formula & space group & system & method & remark & result \\
\hline
HfSi(210) surface reaction HfBr2* → HfBr* + Br* (Si-terminated slab, cell edges b < c < a) & - & - & rev-vdW-DF2 & - & Hf–Br distance in the transition state, breaking bond 3.52 angstrom; magnitude of the imaginary vibrational wavenumber at the saddle point, slab kept rigid 21 cm^-1; q_ads(TS), net Bader charge -0.28 e; ZPE correction to Ea,fwd -0.01 eV \\
ferroelectric o-phase (Pca21) ZrO2 (001) layer between two grounded Ti-terminated TiN (111) contacts & - & 8 cation planes thick, rock-salt TiN strained to fit the film, abrupt single-domain model, polarization counted from cubic fluorite, with 1/2 O removed and 1/2 N added for each outermost cation at its top interface, polarized toward the top interface & PBEsol with a finer k-mesh on r2SCAN+rVV10 geometries & not checked against measurements; includes any change in the interface's reconstruction & energy change from the stoichiometric interface (relative to O2 and N2 at 0 K, uncorrected) 1.64 eV per O replaced \\
the second intermediate in the aqueous cleavage of the Si-Si bond of SiF3-SiH2CH3 (a cluster model of carbon-doped silicon) by OH⁻ & - & 3 further explicit waters, etchant at 1 mol/L, associative path; at this point: with the bond broken and a new group on the center & B3LYP-D4/C-PCM & - & Si–Si(leaving group) distance 4.201 angstrom; internuclear separation R(Si–O) of the new bond 1.576 angstrom; angle between the newly bound group and the leaving group at the reaction center 80 deg \\
S substituting for Al at the coincidence interface of Al-terminated θ-CuAl2(001) with Ta-terminated WC-type TaN(0001) & - & one solute atom per 1.08 nm², matched at 3:15 surface cells, rotated by 15°, TaN strained by 0.1% and -3.7% & r2SCAN & not checked against measurements; an idealized interface, with no sites tried inside the TaN; the host has moments that may be an artifact; the conductor would break within itself first; the fracture surfaces are metastable & EFS^seg, bulk CuAl2 substitutional site to CuAl2 fracture surface (negative if bound) -2.91 eV \\
the gas-phase ligand exchange Ti(N(CH3)2)2Cl2 + AlCl3 → Ti(N(CH3)2)Cl3 + Al(N(CH3)2)Cl2 & - & - & r2SCAN-D4//ωB97X-D3(BJ) & not checked against measurements & heat of reaction ΔH at 298 K 1.1 kJ mol⁻¹ \\
the reaction Rh(CH2CHCH2)(CO)2* → Rh(CO)2* + CH2CHCH2* on Rh(211) precovered with 7.5 NH per nm² & - & 1.07 nm² cell & rev-vdW-DF2 & this method missed its lab check on clean surfaces' barriers; the layer rearranges into a higher form than its reference, and a lower one may exist & forward barrier Ea,fwd, referenced to the adsorbed reactant 0.45 eV; transition-state energy relative to the gas-phase reactant -1.76 eV \\
SiO2 on 4H-SiC(1-100) & - & C atom (bonded to 1 C at 1.34 Å and 3 Si at 1.96 to 1.99 Å; bonded to the added C; 0.2 Å into the 4H-SiC from the interface) at interstitial C (charge +1; spin moment 1 μB; 1.1 Å into the amorphous SiO2 from the interface) in a stack & PBEsol ΔSCF on HSE06 geometries & atoms' shifts narrowly missed their lab check; one small model of the interface; the mean of any spin-split line; includes a wider rearrangement of the stack; atoms move off their sites & defect-induced shift in the C 1s binding energy of the same atom 1.12 eV \\
orthorhombic Si2N2O & Cmc21 & pair made of a N monovacancy and substitutional C on the N site, most stable configuration of each charge state & DD-r2SCAN & the pair may not be bound; not checked against measurements & (-/2-) defect level above the top of the valence band 5.55 eV; rate of change with pressure of ET − EV for the (-1/-2) level 32 meV/GPa; pressure dependence of the (-1/-2) level depth below EC, d(EC − ET)/dP 31 meV/GPa \\
amorphous In2O3 capped with amorphous HfO2 & - & In atom (bonded to 5 O at 2.08 to 2.21 Å and 1 N at 2.27 Å; bonded to the added N; 3.4 Å into the amorphous In2O3 from the interface) at an O vacancy with added N (charge +5; 1.6 Å into the amorphous In2O3 from the interface) in a stack & r2SCAN ΔSCF on HSE06 geometries & atoms' shifts narrowly missed their lab check; one small model of the interface; includes a wider rearrangement of the stack; atoms move off their sites & defect-induced shift in the In 3d binding energy of the same atom 0.84 eV \\
Si(100)-(2×1), with one NH2 and one H on each dimer, and every NH2 on the same side of the row & - & band of the symmetric C-H stretch of CH3 bonded to C (3 modes per cell) at the reacting site after the step N-H* + Hf(NEtMe)4 → N-Hf(NEtMe)3* + HNEtMe, 1.2 nm² cell & PBEsol & not checked against measurements; the product may have lower forms & integrated IR absorption intensity per cell, polarised along the surface normal 18 km/mol \\
slab model of the tetragonal ZrO2 (110) surface (P42/nmc, free-standing, 6 cation layers) & - & reference cell for hkl: 3.6 × 3.6 × 5.2 Å, adsorbate loading per face: 1 HCl per 26 Å² & r2SCAN+rVV10 & not checked against measurements; it may have no barrier to the lower form; sensitive to the arrangement of H; only metastable & ⟨d(OH–cation)⟩ for OH shared by 2 cations (higher-vacuum-level surface) 2.09 angstrom; mean Bader charge on OH coordinated to 2 cations on the higher-vacuum-level side -0.65 e \\
polar orthorhombic (Pca21) Hf0.5Zr0.5O2 with N on 3.12% of the anion sites and F on 3.12% of the anion sites & - & stress-free, one quasi-random Hf16Zr16O60N2F2 cell, single domain, axis 1 the long one and 3 along the polarization as counted from fluorite & PBEsol & not checked against measurements & piezoelectric stress coefficient e33 -1.13 C m⁻²; piezoelectric stress coefficient e31 -1.44 C m⁻²; piezoelectric stress coefficient e32 -1.45 C m⁻²; piezoelectric stress coefficient e15 -0.24 C m⁻²; piezoelectric stress coefficient e24 0.65 C m⁻² \\
Fe adatom on Ti(0001) & - & - & r2SCAN+rVV10 & this method missed its lab check on barriers; functionals disagree on its spin & adatom migration barrier for hopping in the most favorable direction 0.095 eV \\
cubic diamond (C) & - & pair made of a N substitutional and an As substitutional, charge +1, spin 1/2, about Cs symmetry, nucleus: C with 4 C at 1.48 to 1.55 Å, 1.48 Å from the atom with the most spin, mean of 2 alike & DD-PBE0 on HSE06 geometries & - & carbon-13 contact hyperfine coupling -24.9 MHz; ¹³C anisotropic hyperfine parameter b (A∥ = a + 2b) 1.18 MHz; integrated spin magnetization in the atom's Voronoi volume 0.000 electrons \\
zinc-blende GaAs & F-43m & Os on Ga's site, net spin 1 μB at charge 0 and 2 μB at charge -1 & HISS & the spin is unsure; such barriers missed their lab check, and real ones can be far lower & Eb (Marcus), electron capture, q = 0 0.08 eV; Eb (Marcus), hole capture, q = -1 1.99 eV \\
HfSiO4 & I41/amd & Sn on Hf's site, net spin 1 μB at charge -1 and 0 μB at charge -2 & HISS & one charge is never the lowest (negative U); such values missed their lab check & emission linewidth at 0 K for electron capture by the -1 charge state 0.66 eV; photoluminescence linewidth at 0 K for recombination of a valence-band hole with the defect in charge state -2 0.64 eV \\
clean W(100) surface & - & one impact of a neutral 8 eV He atom, incidence along the surface normal, lateral distance 1.29 Å to one W at the top and 1.64 Å to another W at the top, slab temperature 0 K & r2SCAN molecular dynamics & not checked against measurements; one trajectory, not a mean & no. of slab bonds still broken at the end 0.00 \\
Ge & Fd-3m & ordered alloy with Sn on 1 of 8 Ge sites, neutral Ge7Sn cell of symmetry P-43m, in shear on (111) along [11-2], other stresses relaxed & HSE06 on r2SCAN geometries & on a coarse k-mesh that may miss the band edges & band gap at the r2SCAN peak stress (highest occupied to lowest unoccupied level, zero if the solute adds carriers) 0.00 eV \\
hydroxylated α-Al2O3(0001) (15.3 bridging OH/nm²) & - & C atom (in a molecule with no bond to the surface; bonded to 2 H and 2 C) of intact adsorbed (2,4-dimethylpentadienyl)(ethylcyclopentadienyl)ruthenium, surface coverage 0.73 nm⁻² & PBEsol ΔSCF on r2SCAN+rVV10 geometries & its lab check passed, but had no case like this & BE(C 1s) relative to E_vac of the surface prior to adsorption (single-line experimental calibration) 289.75 eV \\
Se at the site of a nitrogen dangling bond with three Ga neighbours, near the interface of Si3N4 grown on the polar faces of GaN & - & at a depth of 1.0 Å in GaN, measured from interface 2 between its N face (000-1) and Si3N4 & TASK & one site in one model; shallow levels aren't counted & energetically favoured charge state with EF at the top of the GaN valence band 2 e; thermodynamically stable charge state at EF = E_CBM in GaN 0.00 e \\
Mo & Im-3m & ordered alloy with platinum at a site fraction x = 1/16 on the molybdenum sublattice, Mo15Pt (Pm-3m), neutral cell, [100] uniaxial tension with lateral and shear stresses relaxed & r2SCAN & - & lateral strain normal to both the tensile axis and [010] at 12.5% elongation -3.9 %; lateral strain normal to both the tensile axis and [010] at 15% elongation -4.9 % \\
HfN & Fm-3m & interstitial Rh & PBEsol on r2SCAN geometries & not checked against measurements; it pushes an atom of N off its site & solution energy of Rh relative to bulk Rh 8.57 eV \\
clean Al(111) surface & - & band of the symmetric C-H stretch of CH3 bonded to N (2 modes per cell) at the reacting site after the step SiMe3* → SiMe2* + Me* (earlier: SiMe3(NMe2) dissociates at its bond to NMe2), supercell cross-section 1.1 nm² & rev-vdW-DF2 & not checked against measurements; the product may have lower forms & integrated IR absorption intensity per cell, polarised along the surface normal 11 km/mol \\
bare Ir(111) & - & band of the Ir-O stretch of O bonded to Ir and Mo (2 modes per cell) at the reacting site after the step MoO2Cl2 → MoO2Cl* + Cl*, 1.0 nm² cell & PBEsol & such values missed their lab check in r2SCAN+rVV10; the product may have lower forms & intensity-weighted average harmonic wavenumber 378 cm^-1 \\
amorphous SiO2 with 4.1 OH groups/nm² & - & surface O atom (bonded to H and Si, and to Mo of the adsorbate; donating an H bond to O; 0.1 Å below the adsorbate-free surface's top heavy atom) beside intact adsorbed MoCl5, surface coverage 0.69 nm⁻² & HSE06 ΔSCF on r2SCAN+rVV10 geometries & its lab check passed, but had no case like this; one small patch, and a learned potential made the glass; the surface is metastable, as it has a lower form & BE(O 1s) relative to E_vac of the surface prior to adsorption (single-line experimental calibration) 538.82 eV; O 1s CLS relative to the substrate component 0.65 eV \\
clean (-111) surface of monoclinic HfO2 & - & ordered monolayer of the phosphonic acid C7H9O3P (R-PO(OH)2 → RPO3H* + H*, R = benzyl, H* on a surface anion) & BEEF-vdW on rev-vdW-DF2 geometries & not checked against measurements; a small difference, which magnifies errors; at one density or more, a proton has passed between the heads, so the equation gives their average form; at one density or more, protons moved, so the layer isn't quite the equation's product & ΔE_rxn per additional molecule for a coverage change from 2.29 to 4.58 nm⁻² (exothermic if negative) -1.2 eV \\
silicon-doped GaAlAs2 (P-4m2) containing 6.8×10²⁰ cm⁻³ of substitutional Si_As (3.12% of that sublattice) & - & ordered alloy supercell, periodic charge-neutral doping, pristine r2SCAN lattice constants, SOC not included & HSE06 on r2SCAN geometries & this method missed its lab check & energy upshift ΔE of the fundamental absorption edge 0.179 eV; hole optical mass 0.486 m_0; bare plasma frequency ωp 1.39 eV \\
amorphous phase of In-Ga-Zn-O with 5:1:3 cation stoichiometry & - & In atom (with a share of the trapped electrons; neighbours O at 2.08, 2.10, 2.14 and 2.25 Å; nearest metal In at 2.84 Å; 4.87 Å from the defect) at interstitial H (charge -1; as a hydroxyl; nearest metals In at 2.5 Å, In at 2.5 Å, Zn at 2.5 Å, In at 2.6 Å and In at 2.7 Å) & r2SCAN ΔSCF & not checked against measurements; a learned potential made the glass; it may ionize in a larger cell; metals trap two of the electrons, and in HSE06 such forms are almost never as stable as charge +1; includes a lasting rearrangement of the glass; without the cell's charged background, about 0.2 eV higher per unit of positive charge & ΔBE(In 3d) relative to the In mean in the defect-free film -0.82 eV \\
SiH3CH3* → SiH2CH3* + H* over Si-terminated NbSi2(10-12) in the presence of 3.9 N(CH3)2 per nm² & - & cell cross-section 1.53 nm^2 & rev-vdW-DF2 & not checked against measurements; an adsorbed state may be short-lived; the surface itself rearranges & surface reaction energy ΔE, each adsorbate in its own cell -0.71 eV \\
clean Co(0001) surface & - & surface Co atom (bonded to H and 9 Co, and to Si of the adsorbate; 0.1 Å above the adsorbate-free surface's top heavy atom; one of 3 alike) beside reacted SiH3Cl (split into ClH2Si (on Co) and H (on Co)), surface coverage 1.19 nm⁻² & r2SCAN on r2SCAN+rVV10 geometries & other products may be lower & atoms-in-molecules (AIM) charge on Co in the ground state -0.09 e; Co Bader charge (core-hole state, incl. hole charge) -0.14 e; Co local magnetic moment (spin part, ground state) 1.46 Bohr magnetons; spin moment on the cobalt atom in the core-hole final state 0.34 Bohr magnetons \\
anatase TiO2 & I41/amd & vanadium (V, which isn't a vacancy) on Ti's site, net spin 1 μB at charge +2 and 0 μB at charge +1 & HISS & the same atoms are lower as another defect; such values missed their lab check & emission linewidth at 0 K for electron capture by the +2 charge state 0.65 eV \\
oxidative attack of H2O2 on the Ga–P bond of the Ga(OH)2(H2O)–PH2 cluster model of GaP in water & - & with 4 extra water molecules treated explicitly, 1 mol L⁻¹ etchant, oxidation via a multistep mechanism & PBE0-D3(BJ)/SMD//B3LYP-D4 & this method missed its lab check; the metal has fewer neighbors than in many solids, so may react far more easily than its film; the metal may hold too few waters; ωB97M-V's barriers on metals are below measured ones & maximum Gibbs energy rise from the reactants or any minimum to a later transition state at 25 °C 96.4 kJ mol⁻¹; log10 k (Eyring, per bond, k in s⁻¹, 25 °C, 1 M etchant) -4.1 \\